Calculated properties

At the DFT (LDA) level, hexagonal CrWAs$_2$Cl$_2$ [P$\bar{6}$m2, #187] shows an average DOS within approximately ±0.2 eV of the Fermi level of 0.782 states/eV per atom, a DOS spin polarization near E$_F$ of 5.83 % and a largest atomic spin magnetic moment of 0.248 μB. At the DFT-PBE level, trigonal PbGe$_7$ [P3m1, #156] (+2% uniaxial strain along [0001], other dimensions held) shows a mean nearest-neighbour distance of 2.557 Å, a shortest Pb–neighbor distance in the first coordination shell of 2.692 Å and a maximum first-shell Pb–neighbour separation r$_{max}$ of 2.800 Å. According to PET-OMAD-S (machine-learned potential), tetragonal AlIn$_4$PSb$_4$ [P4mm, #99] (remark: without LO-TO splitting) has a highest phonon wavenumber at q = 0 (without LO–TO splitting) of 260 cm^-1. According to DFT-PBE, rhombohedral NiCoRu$_2$Si$_8$ [R3m, #160] (at 12 GPa) has an atomic volume of 13 Å3/atom.